Relaxed structures from a DFT study of interstitial H near the interface of SiO2 on 4H-SiC(1-100)

They can include metastable forms and reference structures, such as a clean host or a free molecule. Learned potentials proposed many of the starting structures, and made any amorphous part.

A periodic cell (C80H5O69Si112, charge +1), relaxed in r2SCAN:
266
Lattice="12.3112 0 0 0 10.0772 0 -0.1149 0.7693 25.09" pbc="T T T"
C 4.613 7.202 0.145
Si 4.525 5.291 0.178
C 7.762 7.069 0.194
C 1.499 7.192 0.233
H 3.041 10.039 0.171
Si 7.647 5.189 0.3
Si 10.776 5.154 0.348
Si 1.493 5.303 0.312
C 10.748 7.044 0.371
Si 3.033 2.787 1.122
C 9.175 4.541 1.13
C 6.083 4.575 1.054
Si 3.06 7.773 1.131
Si 6.159 7.786 1.057
Si -0.003 2.657 1.158
Si 6.108 2.686 1.167
Si 9.2 2.691 1.236
C 0.004 4.544 1.173
C 3.046 4.683 1.184
Si 9.226 7.768 1.203
Si 12.293 7.771 1.182
C 3.051 9.639 1.194
C 12.243 9.648 1.188
C 6.178 9.673 1.15
C 9.199 9.66 1.173
Si 1.507 0.202 2.044
Si 4.596 0.207 2.026
C 1.538 2.095 2.03
C 4.56 2.105 2.001
Si 7.675 0.194 2.096
Si 10.736 0.19 2.098
C 7.646 2.091 2.075
C 10.754 2.086 2.071
C 6.155 7.126 2.85
Si 6.116 5.228 2.898
Si 9.195 5.222 2.937
C 3.061 7.146 2.915
C 9.212 7.116 2.946
C 12.292 7.11 2.938
Si 12.295 5.21 2.952
Si 3.052 5.259 2.952
Si 1.521 2.713 3.82
Si 4.579 2.714 3.806
Si 7.661 2.711 3.842
Si 10.751 2.708 3.841
C 1.52 4.603 3.841
C 4.592 4.606 3.806
C 7.654 4.6 3.803
C 10.739 4.596 3.816
Si 7.67 7.744 3.819
Si 10.758 7.74 3.841
Si 1.52 7.755 3.827
Si 4.606 7.761 3.789
C 1.507 9.642 3.82
C 4.603 9.648 3.802
C 7.675 9.63 3.846
C 10.743 9.628 3.851
Si 3.053 0.19 4.703
Si 6.13 0.193 4.714
Si 9.211 0.187 4.74
Si 12.288 0.191 4.727
C -0.021 2.088 4.71
C 3.052 2.087 4.699
C 6.12 2.087 4.693
C 9.209 2.086 4.719
Si 1.511 5.233 5.621
Si 4.593 5.233 5.592
Si 7.665 5.233 5.597
Si 10.744 5.231 5.605
C 1.516 7.127 5.606
C 4.603 7.13 5.571
C 7.672 7.124 5.589
C 10.751 7.122 5.608
Si -0.03 2.712 6.491
Si 3.047 2.711 6.478
Si 6.129 2.709 6.468
Si 9.214 2.711 6.5
C 3.057 4.601 6.495
C 6.125 4.597 6.467
C 9.21 4.6 6.484
C 12.274 4.602 6.498
Si -0.026 7.748 6.507
Si 3.062 7.748 6.487
Si 9.213 7.749 6.496
Si 6.137 7.751 6.479
C -0.026 9.636 6.498
C 3.051 9.636 6.479
C 6.136 9.638 6.481
C 9.217 9.637 6.504
C 4.592 2.083 7.33
C 1.502 2.085 7.36
C 7.668 2.085 7.357
C 10.755 2.093 7.399
Si 1.511 10.267 7.381
Si 4.593 10.265 7.361
Si 7.675 10.269 7.378
Si 10.755 10.271 7.402
Si 6.125 5.229 8.242
C 6.147 7.121 8.245
Si 3.057 5.228 8.288
Si 9.212 5.233 8.271
Si 12.266 5.231 8.289
C -0.034 7.124 8.289
C 3.065 7.122 8.27
C 9.214 7.126 8.269
Si 1.491 2.702 9.135
Si 4.596 2.709 9.088
Si 7.667 2.712 9.131
C 7.659 4.599 9.102
Si 4.624 7.736 9.147
C 4.599 9.62 9.125
C 7.683 9.638 9.148
Si 10.755 2.718 9.194
C 1.493 4.593 9.153
C 4.611 4.598 9.17
C 10.731 4.609 9.214
Si 1.517 7.748 9.159
Si 7.678 7.753 9.156
Si 10.734 7.753 9.189
C 1.505 9.634 9.158
C 10.759 9.642 9.178
C 3.056 2.051 9.919
C 6.112 2.074 9.965
C 9.199 2.084 10.027
Si 3.063 10.231 10.015
Si 6.131 10.267 10.002
C -0.012 2.102 10.113
Si -0.021 10.275 10.09
Si 9.219 10.278 10.054
Si 1.487 5.239 10.925
Si 7.65 5.239 10.852
C 1.521 7.13 10.936
C 4.666 7.116 10.931
C 7.683 7.137 10.938
Si 4.65 5.223 10.989
Si 10.722 5.262 11.026
C 10.715 7.154 10.996
Si 3.039 2.702 11.619
Si 6.069 2.678 11.722
Si 9.212 2.689 11.803
C 3.037 4.59 11.751
C 9.124 4.565 11.782
Si 3.113 7.7 11.782
Si -0.028 7.767 11.816
Si 6.175 7.803 11.833
C 3.076 9.571 11.798
C 6.14 9.677 11.768
C 9.223 9.697 11.843
Si -0.013 2.758 11.934
C 6.209 4.552 11.863
C -0.042 4.653 11.931
Si 9.179 7.82 11.879
C -0.018 9.63 11.886
C 4.517 2.091 12.598
C 7.606 2.117 12.639
C 1.613 2.052 12.654
C 10.737 2.091 12.722
Si 1.569 10.225 12.691
Si 4.593 10.277 12.66
Si 7.65 10.329 12.682
Si 10.763 10.296 12.797
O 8.699 4.945 13.155
O 3.286 6.928 13.236
O 12.239 7.107 13.319
Si 7.156 4.449 13.529
Si 2.993 5.336 13.46
O 6.381 7.487 13.46
O 8.976 7.559 13.51
Si 0.084 5.508 13.618
H 10.668 2.482 13.748
O 7.308 2.837 13.893
O 2.122 2.524 13.956
Si 3.766 2.773 14.133
H 4.627 9.818 14.064
O 1.564 5.25 14.202
O 1.72 9.717 14.222
O 7.609 9.713 14.196
O 4.006 4.402 14.335
Si 7.654 8.082 14.333
O 10.822 9.832 14.371
O 11.38 5.078 14.798
O 6.65 5.123 14.873
O 4.195 2.07 15.498
O 2.79 7.74 15.74
Si 1.756 8.997 15.663
O 7.644 7.791 15.927
Si 11.185 9.406 15.895
O 0.233 8.516 15.965
Si 11.331 4.676 16.362
Si 6.1 5.156 16.387
O 11.007 3.091 16.465
O 5.07 6.407 16.466
O 9.952 8.659 16.597
O 11.499 0.604 16.823
Si 3.979 7.523 16.832
O 2.273 10.098 16.75
Si 4.191 2.833 16.926
O 5.481 3.779 16.969
O 2.949 3.856 17.101
O 0.441 4.926 17.137
O 10.117 5.455 17.077
O 4.616 9.021 17.112
Si 8.501 8.339 17.223
O 7.407 5.26 17.29
Si 11.689 2.028 17.477
O 0.927 2.418 17.725
Si 3.576 10.149 17.725
Si 1.524 3.924 17.836
O 4.165 1.569 17.948
O 7.767 9.631 17.938
Si 8.797 5.539 18
O 3.235 7.094 18.216
O 8.67 7.144 18.348
O 11.023 2.145 18.944
O 8.904 4.383 19.165
O 3.16 9.591 19.196
O 1.791 4.333 19.378
Si 3.309 8.011 19.548
Si 8.015 10.2 19.461
O 9.586 9.79 19.604
O 7.888 1.785 19.743
O 4.797 7.776 20.142
Si 8.572 3.224 20.272
O 11.684 8.144 20.348
Si 11.277 2.154 20.543
O 2.079 7.591 20.483
O 7.004 9.33 20.451
Si 10.663 9.363 20.726
Si 1.198 4.332 20.876
O 0.192 3.073 21.04
Si 6.086 8.103 21.04
O 9.889 2.784 21.108
O 0.376 5.727 21.085
Si 0.603 7.335 21.076
O 11.514 10.708 21.06
O 6.925 6.696 21.211
O 7.754 4.157 21.405
O 2.443 4.143 21.94
O 9.642 8.932 21.907
Si 7.814 5.646 22.029
O 9.198 6.385 22.422
O 5.497 8.353 22.52
O 0.607 7.905 22.579
Si 9.357 7.898 23.072
O 2.94 8.975 23.105
Si 2.753 4.505 23.484
Si 1.408 8.8 23.639
Si 4.476 8.946 23.604
H 6.738 4.49 23.737
O 7.245 5.333 23.675
O 0.775 10.315 23.68
O 4.974 10.515 23.73
O 7.657 0.905 23.848
O 4.132 5.396 23.756
O 10.5 0.883 23.883
O 1.486 5.44 23.9
O 7.956 8.204 23.88
H 10.711 5.501 24.03
O 10.626 8.143 24.043
Si 6.184 1.13 24.547
Si 11.993 1.049 24.561
Si 9.08 1.214 24.598
O 2.869 3.262 24.564
O 6.014 2.774 24.725
O -0.088 2.669 24.763
O 9.068 2.841 24.81

A periodic cell (C80H5O69Si112, net moment 1 μB), relaxed in r2SCAN:
266
Lattice="12.3112 0 0 0 10.0772 0 -0.1149 0.7693 25.09" pbc="T T T"
Si 7.632 5.172 0.188
Si 4.538 5.284 0.174
C 7.769 7.077 0.206
C 1.498 7.188 0.239
C 4.614 7.197 0.156
H 3.044 10.036 0.176
Si 1.488 5.298 0.314
Si 10.758 5.15 0.351
C 10.75 7.042 0.374
Si 6.105 2.699 1.141
Si 3.036 2.789 1.124
C 9.162 4.548 1.13
C 6.084 4.583 1.055
Si 3.064 7.769 1.131
Si 6.171 7.779 1.056
Si 9.193 2.704 1.228
Si 12.304 2.657 1.161
C -0.002 4.543 1.176
C 3.043 4.682 1.186
Si 9.222 7.765 1.2
Si 12.29 7.767 1.185
C 3.051 9.637 1.2
C 12.242 9.645 1.194
C 6.175 9.662 1.161
C 9.2 9.66 1.18
Si 1.507 0.201 2.043
Si 4.601 0.21 2.024
C 1.536 2.094 2.033
C 4.56 2.109 2.007
Si 7.673 0.196 2.091
Si 10.731 0.193 2.098
C 7.642 2.093 2.071
C 10.751 2.088 2.075
Si 6.118 5.224 2.878
Si 9.188 5.219 2.918
Si 3.053 5.257 2.949
C 3.061 7.145 2.92
C 6.156 7.124 2.856
C 12.293 7.109 2.945
Si 12.29 5.208 2.95
C 9.215 7.115 2.95
Si 1.52 2.713 3.819
Si 4.578 2.717 3.801
Si 7.659 2.713 3.832
Si 10.749 2.71 3.837
C 1.519 4.603 3.844
C 4.593 4.607 3.808
C 7.652 4.601 3.804
C 10.735 4.598 3.819
Si 7.671 7.743 3.814
Si 10.755 7.739 3.839
Si 1.52 7.754 3.826
Si 4.61 7.759 3.785
C 1.507 9.642 3.824
C 4.602 9.648 3.807
C 7.675 9.631 3.848
C 10.743 9.628 3.856
Si 3.054 0.191 4.702
Si 6.13 0.194 4.711
Si 9.21 0.189 4.737
Si 12.287 0.191 4.725
C 3.051 2.087 4.703
C 6.119 2.087 4.695
C 9.207 2.086 4.721
C 12.288 2.089 4.714
Si 1.511 5.233 5.619
Si 4.594 5.234 5.586
Si 7.664 5.232 5.589
Si 10.742 5.232 5.6
C 1.516 7.128 5.61
C 4.603 7.131 5.575
C 7.673 7.125 5.592
C 10.751 7.122 5.612
Si -0.031 2.713 6.488
Si 3.047 2.712 6.476
Si 6.128 2.711 6.464
Si 9.213 2.712 6.496
C 3.057 4.602 6.498
C 6.125 4.598 6.469
C 9.208 4.601 6.486
C 12.273 4.603 6.502
Si -0.026 7.749 6.506
Si 3.063 7.749 6.486
Si 9.212 7.75 6.494
Si 6.138 7.752 6.477
C -0.026 9.637 6.501
C 3.051 9.638 6.482
C 6.135 9.639 6.484
C 9.217 9.638 6.508
C 4.592 2.084 7.333
C 1.501 2.086 7.364
C 7.668 2.086 7.359
C 10.754 2.095 7.401
Si 1.51 10.269 7.38
Si 4.593 10.266 7.359
Si 7.675 10.27 7.377
Si 10.754 10.273 7.401
Si 6.125 5.23 8.239
C 6.147 7.123 8.248
Si 3.057 5.229 8.287
Si 9.211 5.234 8.268
Si 12.265 5.232 8.287
C -0.034 7.125 8.293
C 3.065 7.124 8.274
C 9.214 7.128 8.272
Si 1.49 2.704 9.134
Si 4.596 2.71 9.087
Si 7.667 2.713 9.129
C 7.659 4.601 9.104
Si 4.625 7.738 9.148
C 4.599 9.622 9.128
Si 10.754 2.719 9.193
C 1.493 4.594 9.156
C 4.611 4.6 9.173
C 10.731 4.611 9.216
Si 1.517 7.749 9.159
Si 7.678 7.754 9.157
Si 10.734 7.755 9.19
C 1.505 9.636 9.161
C 7.683 9.639 9.151
C 10.759 9.644 9.181
C 3.055 2.053 9.921
C 6.113 2.076 9.967
C 9.199 2.086 10.029
Si 3.063 10.233 10.015
Si 6.131 10.269 10.002
C -0.012 2.104 10.116
Si -0.02 10.277 10.091
Si 9.219 10.279 10.054
Si 1.487 5.241 10.925
Si 7.65 5.24 10.852
C 1.521 7.132 10.939
C 4.667 7.119 10.935
C 7.684 7.139 10.943
Si 4.65 5.225 10.988
Si 10.722 5.263 11.026
C 10.715 7.156 11
Si 3.039 2.705 11.62
Si 6.07 2.681 11.721
Si 9.212 2.691 11.803
C 3.036 4.593 11.753
C 9.124 4.567 11.783
Si 3.113 7.703 11.783
Si -0.027 7.77 11.818
Si 6.176 7.806 11.838
C 3.076 9.574 11.801
C 6.141 9.68 11.77
C 9.223 9.699 11.845
Si -0.013 2.76 11.936
C 6.21 4.555 11.865
C -0.043 4.655 11.936
Si 9.178 7.822 11.883
C -0.017 9.632 11.889
C 4.518 2.094 12.599
C 7.606 2.121 12.64
C 1.614 2.054 12.657
C 10.737 2.092 12.725
Si 1.57 10.226 12.696
Si 4.594 10.281 12.661
Si 7.651 10.332 12.682
Si 10.763 10.296 12.799
O 8.7 4.949 13.155
O 3.284 6.931 13.239
O 12.242 7.111 13.321
Si 7.157 4.453 13.531
Si 2.992 5.339 13.46
O 6.384 7.497 13.468
O 8.976 7.566 13.516
Si 0.082 5.512 13.623
H 10.668 2.483 13.75
O 7.31 2.84 13.894
O 2.125 2.526 13.959
Si 3.769 2.778 14.134
H 4.628 9.823 14.066
O 1.564 5.251 14.204
O 1.722 9.72 14.228
O 7.611 9.722 14.198
O 4.008 4.406 14.334
Si 7.656 8.092 14.345
O 10.822 9.829 14.372
O 11.38 5.094 14.807
O 6.652 5.128 14.874
O 4.205 2.078 15.498
O 2.793 7.744 15.747
Si 1.759 9.001 15.672
O 7.649 7.812 15.938
Si 11.186 9.411 15.9
O 0.234 8.519 15.968
Si 11.332 4.688 16.372
Si 6.11 5.166 16.393
O 11.017 3.101 16.459
O 5.076 6.416 16.462
O 9.954 8.675 16.609
O 11.516 0.618 16.806
Si 3.987 7.532 16.837
O 2.277 10.101 16.758
Si 4.197 2.843 16.926
O 5.487 3.788 16.968
O 2.955 3.867 17.09
O 0.448 4.937 17.137
O 10.121 5.461 17.094
O 4.623 9.032 17.101
Si 8.504 8.353 17.247
O 7.418 5.275 17.287
Si 11.698 2.039 17.474
O 0.938 2.43 17.715
Si 3.585 10.154 17.73
Si 1.533 3.935 17.835
O 4.168 1.578 17.946
Si 8.8 5.539 18.027
O 7.773 9.643 17.963
O 3.252 7.106 18.223
O 8.676 7.15 18.357
O 11.034 2.151 18.936
O 8.901 4.37 19.165
O 3.182 9.596 19.2
O 1.811 4.343 19.372
Si 8.021 10.209 19.5
Si 3.335 8.017 19.564
O 9.596 9.797 19.616
O 7.893 1.792 19.785
O 4.82 7.778 20.148
Si 8.566 3.251 20.326
O 11.696 8.16 20.346
Si 11.286 2.164 20.537
O 2.089 7.603 20.481
O 7.018 9.32 20.473
Si 10.676 9.379 20.741
Si 1.209 4.344 20.872
O 0.207 3.083 21.017
O 11.545 10.72 21.045
O 9.91 2.789 21.111
O 0.387 5.738 21.064
Si 0.611 7.346 21.074
Si 6.114 8.071 21.067
O 6.939 6.678 21.237
O 7.788 4.182 21.444
H 5.171 2.772 21.81
O 2.443 4.152 21.94
O 9.677 8.985 21.942
Si 7.805 5.652 22.163
O 9.245 6.433 22.351
O 5.496 8.344 22.531
O 0.616 7.904 22.578
Si 9.379 7.901 23.068
O 2.94 8.966 23.113
Si 2.751 4.512 23.488
Si 1.409 8.796 23.646
Si 4.478 8.931 23.615
O 7.314 5.476 23.714
O 0.775 10.312 23.687
O 4.968 10.498 23.741
O 4.101 5.424 23.753
O 7.651 0.906 23.859
O 10.5 0.877 23.89
O 1.465 5.426 23.904
O 8.002 8.25 23.904
H 10.701 5.5 24.032
O 10.656 8.136 24.047
Si 11.989 1.044 24.566
Si 6.175 1.123 24.555
Si 9.075 1.212 24.601
O 2.865 3.266 24.567
O -0.087 2.663 24.769
O 5.965 2.733 24.75
O 9.085 2.834 24.816

A periodic cell (C80H5O69Si112, net moment 1 μB), relaxed in r2SCAN:
266
Lattice="12.3112 0 0 0 10.0772 0 -0.1149 0.7693 25.09" pbc="T T T"
Si 7.628 5.163 0.187
Si 4.538 5.269 0.174
C 7.764 7.069 0.203
C 1.502 7.187 0.238
C 4.614 7.177 0.164
H 3.037 10.03 0.182
Si 10.755 5.146 0.344
Si 1.487 5.296 0.309
C 10.748 7.039 0.364
Si 6.115 2.666 1.115
Si 3.033 2.779 1.114
C 9.16 4.543 1.126
C 6.083 4.563 1.053
Si 6.163 7.743 1.066
Si 3.064 7.758 1.136
C 9.183 9.658 1.143
Si 9.192 2.7 1.221
Si 12.302 2.656 1.158
C -0.005 4.541 1.171
C 3.04 4.672 1.18
Si 9.215 7.762 1.188
Si 12.287 7.763 1.178
C 3.033 9.626 1.203
C 12.233 9.641 1.188
C 6.133 9.557 1.384
Si 1.494 0.193 2.043
Si 4.567 0.201 2.036
C 1.534 2.087 2.028
C 4.56 2.094 1.984
Si 7.672 0.195 2.073
Si 10.717 0.188 2.08
C 7.642 2.082 2.059
C 10.747 2.083 2.067
Si 3.05 5.246 2.945
Si 6.115 5.2 2.877
Si 9.185 5.213 2.912
Si 12.287 5.203 2.945
C 3.058 7.134 2.922
C 6.152 7.093 2.872
C 9.211 7.111 2.941
C 12.289 7.104 2.939
Si 1.516 2.706 3.813
Si 4.576 2.703 3.788
Si 7.656 2.699 3.823
Si 10.744 2.703 3.831
C 1.514 4.596 3.839
C 4.587 4.591 3.804
C 7.652 4.586 3.8
C 10.731 4.592 3.813
Si 1.515 7.746 3.824
Si 4.605 7.748 3.789
Si 7.667 7.734 3.811
Si 10.749 7.733 3.831
C 1.498 9.634 3.823
C 4.582 9.637 3.826
C 7.676 9.623 3.847
C 10.733 9.622 3.842
Si 3.041 0.182 4.708
Si 6.125 0.183 4.705
Si 9.207 0.18 4.733
Si 12.277 0.184 4.717
C 3.047 2.078 4.695
C 6.115 2.077 4.686
C 9.204 2.077 4.715
C 12.284 2.082 4.707
Si 1.507 5.225 5.614
Si 4.59 5.222 5.582
Si 7.661 5.223 5.583
Si 10.738 5.225 5.594
C 1.512 7.12 5.607
C 4.598 7.119 5.576
C 7.671 7.116 5.589
C 10.747 7.116 5.606
Si 3.043 2.704 6.469
Si 6.125 2.701 6.456
Si 9.209 2.704 6.49
Si 12.276 2.706 6.482
C 3.053 4.594 6.494
C 6.122 4.589 6.463
C 9.206 4.594 6.481
C 12.269 4.596 6.496
Si 3.058 7.74 6.484
Si 6.135 7.742 6.473
Si 9.209 7.742 6.49
Si 12.28 7.742 6.501
C 3.042 9.629 6.486
C 6.132 9.63 6.48
C 9.214 9.63 6.504
C 12.278 9.63 6.495
C 4.588 2.076 7.326
C 1.496 2.079 7.357
C 7.664 2.078 7.353
C 10.75 2.087 7.396
Si 1.503 10.261 7.377
Si 4.588 10.258 7.355
Si 7.671 10.262 7.372
Si 10.75 10.266 7.397
Si 6.122 5.223 8.233
C 6.144 7.115 8.245
Si 3.054 5.222 8.282
Si 9.208 5.228 8.262
Si 12.262 5.226 8.281
C -0.038 7.119 8.288
C 3.061 7.116 8.272
C 9.211 7.121 8.268
Si 1.487 2.698 9.128
Si 4.593 2.704 9.08
Si 7.663 2.707 9.122
C 7.656 4.594 9.098
Si 4.622 7.731 9.143
C 4.596 9.615 9.123
C 7.68 9.633 9.146
Si 10.751 2.713 9.187
C 1.489 4.588 9.151
C 4.608 4.593 9.168
C 10.727 4.605 9.211
Si 1.513 7.743 9.155
Si 7.675 7.747 9.153
Si 10.73 7.748 9.185
C 1.499 9.63 9.158
C 10.756 9.638 9.178
C 3.052 2.047 9.915
C 6.109 2.07 9.961
C 9.195 2.079 10.023
Si 3.059 10.227 10.01
Si 6.128 10.263 9.997
Si 9.216 10.273 10.049
C -0.016 2.098 10.111
Si -0.025 10.271 10.087
Si 7.647 5.235 10.846
Si 1.483 5.236 10.919
C 1.518 7.127 10.935
C 4.664 7.113 10.932
C 7.681 7.133 10.939
Si 4.648 5.22 10.982
Si 10.719 5.258 11.02
C 10.712 7.151 10.996
Si 3.036 2.7 11.614
Si 6.067 2.677 11.714
C 3.034 4.588 11.747
Si 9.209 2.686 11.796
C 9.122 4.562 11.775
Si 3.11 7.698 11.778
Si -0.03 7.765 11.813
Si 6.174 7.801 11.834
C 3.073 9.569 11.796
C 6.138 9.675 11.765
C 9.22 9.694 11.841
Si -0.016 2.755 11.93
C 6.207 4.55 11.859
C -0.045 4.651 11.93
Si 9.176 7.817 11.879
C -0.02 9.627 11.886
C 4.515 2.09 12.593
C 7.603 2.117 12.633
C 1.611 2.05 12.651
C 10.734 2.089 12.719
Si 1.568 10.223 12.69
Si 4.591 10.276 12.655
Si 7.648 10.329 12.676
Si 10.761 10.293 12.794
O 8.699 4.945 13.148
O 3.28 6.928 13.234
O 12.24 7.107 13.317
Si 7.156 4.449 13.524
Si 2.989 5.335 13.454
O 6.382 7.495 13.465
O 8.973 7.563 13.513
Si 0.08 5.508 13.616
H 10.664 2.481 13.743
O 7.308 2.836 13.887
O 2.123 2.522 13.953
Si 3.767 2.775 14.127
H 4.625 9.82 14.061
O 1.562 5.246 14.198
O 1.722 9.719 14.223
O 7.609 9.721 14.193
O 4.006 4.404 14.326
Si 7.654 8.091 14.34
O 10.822 9.831 14.368
O 11.377 5.089 14.799
O 6.655 5.127 14.867
O 4.203 2.081 15.493
O 2.794 7.748 15.748
Si 1.76 9.006 15.669
O 7.649 7.817 15.935
Si 11.188 9.418 15.897
O 0.237 8.527 15.969
Si 11.329 4.694 16.367
Si 6.112 5.172 16.385
O 5.082 6.425 16.448
O 11.009 3.109 16.464
O 9.956 8.679 16.605
O 11.514 0.627 16.804
Si 3.996 7.541 16.83
O 2.281 10.11 16.751
Si 4.196 2.851 16.919
O 5.486 3.797 16.961
O 2.953 3.873 17.084
O 0.446 4.945 17.13
O 10.121 5.477 17.083
O 4.629 9.043 17.09
Si 8.505 8.363 17.241
O 7.419 5.281 17.281
Si 11.695 2.046 17.475
O 0.934 2.438 17.712
Si 3.59 10.164 17.719
Si 1.531 3.943 17.83
O 4.171 1.588 17.94
Si 8.802 5.552 18.017
O 7.782 9.658 17.955
O 3.275 7.113 18.223
O 8.673 7.16 18.353
O 11.034 2.157 18.938
O 8.91 4.386 19.157
O 3.192 9.608 19.191
O 1.808 4.357 19.366
Si 8.033 10.226 19.489
Si 3.346 8.03 19.56
O 9.605 9.808 19.613
O 7.904 1.809 19.775
O 4.823 7.799 20.164
Si 8.571 3.27 20.316
O 11.703 8.176 20.367
Si 11.286 2.179 20.54
O 2.096 7.616 20.468
O 7.024 9.346 20.465
Si 10.678 9.393 20.748
Si 1.212 4.358 20.868
O 0.207 3.1 21.016
O 11.542 0.66 21.053
O 9.91 2.811 21.11
O 0.398 5.755 21.071
Si 0.627 7.362 21.08
Si 6.117 8.108 21.075
O 6.925 6.709 21.262
O 7.784 4.203 21.429
O 2.449 4.155 21.932
O 9.669 8.998 21.94
Si 7.803 5.669 22.161
H 5.951 2.079 22.289
O 9.243 6.445 22.345
O 5.515 8.452 22.529
O 0.67 7.923 22.581
Si 9.376 7.911 23.066
O 2.982 9.043 23.161
Si 2.747 4.513 23.483
Si 6.191 1.561 23.635
O 7.719 0.959 23.7
O 4.103 5.416 23.748
O 7.316 5.473 23.709
Si 1.443 8.821 23.657
Si 4.522 8.975 23.672
O 0.787 10.326 23.689
O 10.511 0.886 23.881
O 1.461 5.424 23.899
O 8.001 8.26 23.906
H 10.696 5.496 24.025
O 10.66 8.134 24.037
O 5.064 10.496 23.959
Si 11.992 1.049 24.563
Si 9.071 1.222 24.563
O 2.867 3.26 24.553
O 6.023 2.773 24.708
O -0.083 2.668 24.765
O 9.083 2.841 24.806
